Simulation summary

tetragonal Ti5IrZn4 (space group #123)
functional: DFT (r2SCAN)
Im ε_inter at ħω = 0.5 eV: 50
Im ε_inter at ħω = 0.75 eV: 37
Im ε_inter at ħω = 1 eV: 29
Im ε_inter at ħω = 1.25 eV: 28
Im ε_inter at ħω = 1.5 eV: 30
Im ε_inter at ħω = 2 eV: 22

orthorhombic LaAgAu (space group #71)
functional: DFT (r2SCAN)
Im ε_inter at ħω = 3 eV: 4.4
Im ε_inter at ħω = 5 eV: 6.3

cubic V6PtAu (space group #200)
functional: DFT (r2SCAN)
Im ε_inter at ħω = 3 eV: 17
Im ε_inter at ħω = 5 eV: 8.2

orthorhombic Cu5Sn (space group #65)
functional: DFT (r2SCAN)
Im ε_inter at ħω = 3 eV: 10
Im ε_inter at ħω = 5 eV: 7.3

orthorhombic HfAsS (space group #71)
functional: DFT (r2SCAN)
Im ε_inter at ħω = 0.5 eV: 17
Im ε_inter at ħω = 0.75 eV: 9.8
Im ε_inter at ħω = 1 eV: 9.0
Im ε_inter at ħω = 1.25 eV: 8.0
Im ε_inter at ħω = 1.5 eV: 8.1
Im ε_inter at ħω = 2 eV: 17

trigonal MgZr (space group #164)
functional: DFT (r2SCAN)
Im ε_inter at ħω = 0.5 eV: 80
Im ε_inter at ħω = 0.75 eV: 60
Im ε_inter at ħω = 1 eV: 41
Im ε_inter at ħω = 1.25 eV: 42
Im ε_inter at ħω = 1.5 eV: 34
Im ε_inter at ħω = 2 eV: 21

orthorhombic Sr2BiTe (space group #63)
functional: r2SCAN+rVV10
Im ε_inter at ħω = 0.5 eV: 2.0
Im ε_inter at ħω = 0.75 eV: 1.9
Im ε_inter at ħω = 1 eV: 0.49
Im ε_inter at ħω = 1.25 eV: 1.7
Im ε_inter at ħω = 1.5 eV: 2.8
Im ε_inter at ħω = 2 eV: 6.5

orthorhombic Ba2TaOS3 (space group #71)
functional: DFT (r2SCAN)
Im ε_inter at ħω = 0.5 eV: 0.15
Im ε_inter at ħω = 0.75 eV: 0.27
Im ε_inter at ħω = 1 eV: 0.42
Im ε_inter at ħω = 1.25 eV: 0.45
Im ε_inter at ħω = 1.5 eV: 0.29
Im ε_inter at ħω = 2 eV: 0.22

cubic Pd7Sn (space group #225)
functional: DFT (r2SCAN)
Im ε_inter at ħω = 0.5 eV: 167
Im ε_inter at ħω = 0.75 eV: 74
Im ε_inter at ħω = 1 eV: 45
Im ε_inter at ħω = 1.25 eV: 41
Im ε_inter at ħω = 1.5 eV: 30
Im ε_inter at ħω = 2 eV: 19

cubic BaRuGa3 (space group #221)
functional: DFT (r2SCAN)
Im ε_inter at ħω = 0.5 eV: 0.98
Im ε_inter at ħω = 0.75 eV: 4.3
Im ε_inter at ħω = 1 eV: 8.6
Im ε_inter at ħω = 1.25 eV: 11
Im ε_inter at ħω = 1.5 eV: 10
Im ε_inter at ħω = 2 eV: 14

hexagonal Hf2S (space group #194)
functional: DFT (r2SCAN)
Im ε_inter at ħω = 0.5 eV: 5.1
Im ε_inter at ħω = 0.75 eV: 10
Im ε_inter at ħω = 1 eV: 14
Im ε_inter at ħω = 1.25 eV: 18
Im ε_inter at ħω = 1.5 eV: 18
Im ε_inter at ħω = 2 eV: 21

orthorhombic Ba2AgSb (space group #38)
functional: r2SCAN+rVV10
Im ε_inter at ħω = 0.5 eV: 8.1
Im ε_inter at ħω = 0.75 eV: 5.1
Im ε_inter at ħω = 1 eV: 6.6
Im ε_inter at ħω = 1.25 eV: 18
Im ε_inter at ħω = 1.5 eV: 15
Im ε_inter at ħω = 2 eV: 7.1